| Formula | Space group | System | Theory | Remark | Equilibrium activation energy for diffusion by the interstitial mechanism, relative to its most stable site (Mo-rich limit) [eV] | Equilibrium activation energy for diffusion by the interstitial mechanism, relative to its most stable site (Si-rich limit) [eV] |
|---|---|---|---|---|---|---|
| tetragonal MoSi2 | I4/mmm | ruthenium impurity atoms dissolved, chemical potentials bounded by the elemental phases or spontaneous vacancy formation, competing compounds not considered | PBEsol on r2SCAN geometries | not checked against measurements; may not be converged with the cell's size; this route is in doubt | 7.08 | 8.88 |